Within DFT-HSE06, the N_O-S_O associate in monoclinic hafnium(IV) oxide (charge 0, spin 1/2, on the O site with 4 Hf at a mean 2.20 Å and the O site with 3 Hf at a mean 2.08 Å, about C1 symmetry, nucleus: O with 4 Hf at 2.14 to 2.30 Å, 5.36 Å from the atom with the most spin) (remark: this charge is never the stable one) is found to have a principal ¹⁷O hyperfine value (smallest in size) of -4.34 MHz, a principal ¹⁷O hyperfine value (middle in size) of -4.44 MHz, a principal ¹⁷O hyperfine value (largest in size) of -10.6 MHz and a core-polarization part of the isotropic ¹⁷O hyperfine coupling of 1.56 MHz.
A Rh_Al center in alpha-aluminum(III) oxide (charge +1, spin 1/2, about C1 symmetry, nucleus: O with 3 Al at 1.89 to 2.05 Å and 1 Rh at 1.97 Å, 1.97 Å from the atom with the most spin) was studied in DFT-HSE06, where its principal ¹⁷O hyperfine value (smallest in size) equals 2.53 MHz, its principal ¹⁷O hyperfine value (middle in size) equals 4.59 MHz, its principal ¹⁷O hyperfine value (largest in size) equals -14.8 MHz and its core-polarization part of the isotropic ¹⁷O hyperfine coupling equals 3.31 MHz.
Within DFT-HSE06, W on Zr's site in monoclinic ZrO2 (P21/c) (charge +1, spin 1/2, about C1 symmetry, nucleus: O with 1 W at 2.09 Å and 3 Zr at 2.20 to 2.32 Å, 2.09 Å from the atom with the most spin) is found to have a principal ¹⁷O hyperfine value (smallest in size) of 4.98 MHz, a principal ¹⁷O hyperfine value (middle in size) of 6.63 MHz, a principal ¹⁷O hyperfine value (largest in size) of -11.4 MHz and a core-polarization part of the isotropic ¹⁷O hyperfine coupling of 2.77 MHz.
Within DFT-HSE06, a Ni_Hf center in tetragonal hafnium(IV) silicate (I4_1/amd) (charge 0, spin 1, about C1 symmetry, nucleus: O with 1 Si at 1.61 Å, 1 Ni at 2.05 Å and 1 Hf at 2.21 Å, 2.05 Å from the atom with the most spin) is found to have a principal ¹⁷O hyperfine value (smallest in size) of -20.7 MHz, a principal ¹⁷O hyperfine value (middle in size) of -20.7 MHz, a principal ¹⁷O hyperfine value (largest in size) of -31.4 MHz and a core-polarization part of the isotropic ¹⁷O hyperfine coupling of 1.83 MHz.
A vacancy of O next to a vacancy of Y in cubic Y2O3 (Ia-3) (charge -2, spin 1/2, on the Y site with 6 O at a mean 2.28 Å, about C1 symmetry, nucleus: O with 4 Y at 2.25 to 2.35 Å, 2.35 Å from the atom with the most spin) was studied in DFT-HSE06, where its principal ¹⁷O hyperfine value (smallest in size) equals -8.81 MHz, its principal ¹⁷O hyperfine value (middle in size) equals -8.96 MHz, its principal ¹⁷O hyperfine value (largest in size) equals -16.6 MHz and its core-polarization part of the isotropic ¹⁷O hyperfine coupling equals 1.64 MHz.
Within DFT-HSE06, the Li_Ga-V_O associate in β-gallium sesquioxide (charge -1, spin 1/2, on the O site with 3 Ga at a mean 1.91 Å and the Ga site with 6 O at a mean 2.00 Å, about C1 symmetry, nucleus: O with 3 Ga at 1.85 to 1.91 Å, 3.45 Å from the atom with the most spin) (remark: this charge is never the stable one) is found to have a principal ¹⁷O hyperfine value (smallest in size) of -12.0 MHz, a principal ¹⁷O hyperfine value (middle in size) of -12.1 MHz, a principal ¹⁷O hyperfine value (largest in size) of -18.6 MHz and a core-polarization part of the isotropic ¹⁷O hyperfine coupling of 1.38 MHz.
The Y_La-H_i associate in hexagonal lanthanum sesquioxide (charge 0, spin 1/2, about Cs symmetry, nucleus: O with 1 Y at 2.24 Å, 3 La at 2.38 to 2.46 Å and 1 H at 2.56 Å, 2.56 Å from the atom with the most spin) was studied in DFT-HSE06 (remark: this charge is never the stable one), where its principal ¹⁷O hyperfine value (smallest in size) equals -1.86 MHz, its principal ¹⁷O hyperfine value (middle in size) equals -1.92 MHz, its principal ¹⁷O hyperfine value (largest in size) equals -22.0 MHz and its core-polarization part of the isotropic ¹⁷O hyperfine coupling equals 5.61 MHz.
Cd on In's site in bixbyite In2O3 (Ia-3) (charge +1, spin 1, on the In site with 6 O at a mean 2.19 Å, about C2 symmetry, nucleus: O with 1 Cd at 2.15 Å and 3 In at 2.18 to 2.21 Å, 2.84 Å from the atom with the most spin, mean of 2 alike) was studied in DFT-HSE06 (remark: a lower, rearranged state exists), where its principal ¹⁷O hyperfine value (smallest in size) equals 1.61 MHz, its principal ¹⁷O hyperfine value (middle in size) equals 2.23 MHz, its principal ¹⁷O hyperfine value (largest in size) equals -24.1 MHz and its core-polarization part of the isotropic ¹⁷O hyperfine coupling equals 7.76 MHz.
An Y_Sn center in rutile tin(IV) oxide (charge +1, spin 1, about C2v symmetry, nucleus: O with 2 Sn at 2.16 Å and 1 Y at 2.40 Å, with the most spin, mean of 2 alike) was studied in DFT-HSE06, where its principal ¹⁷O hyperfine value (smallest in size) equals 39.3 MHz, its principal ¹⁷O hyperfine value (middle in size) equals 40.7 MHz, its principal ¹⁷O hyperfine value (largest in size) equals -156 MHz and its core-polarization part of the isotropic ¹⁷O hyperfine coupling equals 56.0 MHz.
The Mg_Zn-Sn_Zn associate in B4 zinc monoxide (charge +1, spin 1/2, about Cs symmetry, nucleus: O with 4 Zn at 1.96 to 1.99 Å, 3.79 Å from the atom with the most spin) was studied in DFT-HSE06 (remark: probably depends on the cell's size), where its principal ¹⁷O hyperfine value (smallest in size) equals -18.1 MHz, its principal ¹⁷O hyperfine value (middle in size) equals -18.1 MHz, its principal ¹⁷O hyperfine value (largest in size) equals -20.5 MHz and its core-polarization part of the isotropic ¹⁷O hyperfine coupling equals 0.06 MHz.
A Zn_Ti center in rutile (titanium(IV) oxide) (charge -1, spin 1/2, about Cs symmetry, nucleus: O with 3 Ti at 1.91 to 2.04 Å, 2.77 Å from the atom with the most spin, mean of 2 alike) was studied in DFT-HSE06 (remark: this charge is never the stable one), where its principal ¹⁷O hyperfine value (smallest in size) equals 0.15 MHz, its principal ¹⁷O hyperfine value (middle in size) equals 0.21 MHz, its principal ¹⁷O hyperfine value (largest in size) equals -9.58 MHz and its core-polarization part of the isotropic ¹⁷O hyperfine coupling equals 2.59 MHz.
The F_O-Ta_Hf associate in hafnium zirconate (Pc) (polar orthorhombic phase, Hf and Zr in alternate (001) planes, charge -1, spin 1/2, on the O site with 2 Hf and 2 Zr at a mean 2.19 Å, about C1 symmetry, nucleus: O with 2 Zr at 2.04 to 2.21 Å and 1 Hf at 2.11 Å, 3.56 Å from the atom with the most spin) was studied in DFT-HSE06 (remark: this charge is never the stable one), where its principal ¹⁷O hyperfine value (smallest in size) equals -6.04 MHz, its principal ¹⁷O hyperfine value (middle in size) equals -6.54 MHz, its principal ¹⁷O hyperfine value (largest in size) equals -14.5 MHz and its core-polarization part of the isotropic ¹⁷O hyperfine coupling equals 1.58 MHz.
The Li_Mg-H_i associate in rock-salt magnesium monoxide (charge -1, spin 1/2, about C3v symmetry, nucleus: O with 6 Mg at 2.07 to 2.14 Å and 1 H at 2.28 Å, 2.28 Å from the atom with the most spin) was studied in DFT-HSE06 (remark: this charge is never the stable one), where its principal ¹⁷O hyperfine value (smallest in size) equals -21.8 MHz, its principal ¹⁷O hyperfine value (middle in size) equals -21.8 MHz, its principal ¹⁷O hyperfine value (largest in size) equals -40.1 MHz and its core-polarization part of the isotropic ¹⁷O hyperfine coupling equals 4.41 MHz.
Within DFT-HSE06, a Ni_Ge center in tetragonal germanium(IV) oxide (charge -2, spin 1, about D2h symmetry, nucleus: O with 2 Ge at 1.80 Å and 1 Ni at 2.00 Å, 2.0 Å from the atom with the most spin, mean of 2 alike) is found to have a principal ¹⁷O hyperfine value (smallest in size) of -30.8 MHz, a principal ¹⁷O hyperfine value (middle in size) of -31.0 MHz, a principal ¹⁷O hyperfine value (largest in size) of -41.2 MHz and a core-polarization part of the isotropic ¹⁷O hyperfine coupling of 1.49 MHz.
Within DFT-HSE06, the N_P-O_P associate in zinc-blende gallium monophosphide (F-43m) (charge 0, spin 1/2, about Cs symmetry, nucleus: O with 3 Ga at 1.98 to 2.00 Å, part of the defect, 3.08 Å from the atom with the most spin) is found to have a principal ¹⁷O hyperfine value (smallest in size) of -85.6 MHz, a principal ¹⁷O hyperfine value (middle in size) of -85.8 MHz, a principal ¹⁷O hyperfine value (largest in size) of -103 MHz and a core-polarization part of the isotropic ¹⁷O hyperfine coupling of 2.80 MHz.